DFT results

crystal  symmetry  system  theory  remark  result  experimental value
RhCuAl₄  I422, #97  -  GGA-PBEsol  -  density of states within about 0.4 eV of the Fermi energy 0.405 states/eV per atom  -
willemite-II trisilicon tetranitride  -  carbon-for-nitrogen substitution (CN), 1/16 substitution  r2SCAN+rVV10  doubtful: it includes the strain energy of another functional's geometry  substitutional energy 3.3 eV  -
rock-salt scandium mononitride  -  (001)-oriented surface, 6.8 Å thick film  GGA-PBE  -  E_vac − E_CBM 3.3 eV  -
CsRbPdCl6  F-43m  -  MACE-MPA-0 (machine-learned potential)  -  cell volume per atom 32 Å^3/atom  -
rhombohedral elemental bismuth  R3̄m, #166  substitutional antimony dopant (SbBi), x_Sb = 12.5%  r2SCAN meta-GGA  doubtful  density of states within about 0.4 eV of the Fermi energy 0.153 states/eV per atom  -
θ-aluminium oxide  C2/m, #12  -  TPSS  doubtful: it includes the strain energy of another functional's geometry  formation enthalpy -3.1 eV per atom  Al2O3 (corundum, R-3c): formation enthalpy -1675.7 kJ/mol (single crystal, 298.15 K, combustion calorimetry)
K2NiF4-type rubidium tetrachlorocadmate  -  (100)-oriented surface, 13.0 Å thick film  r2SCAN meta-GGA  -  ionization energy 6.5 eV  -
Sc₃AlN₄  P4̄3m, #215  -  GGA-PBEsol  -  maximum phonon frequency at Γ (simulation cell) 627.6 cm^-1; ΔH_mix relative to AlN (F4̄3m) and ScN (F4̄3m) 70.86 meV per atom  -